Q: What does r2SCAN+rVV10 give for a surface O atom (bonded to Si, and to W of the adsorbate; level with the adsorbate-free surface's top heavy atom) beside the adsorbed product of the step O-WF5* + N2H4 → O-WF4(NHNH2)* + HF (earlier: WF6 binds at O-H and loses F as HF) on α-cristobalite SiO2(101) with 4.9 Q³ silanols/nm² (coverage = 0.61/nm2) (remark: the product may have lower forms)?
A: The bond length O-Si is 1.62 Å and the bond length O-W (to the adsorbate) is 1.86 Å.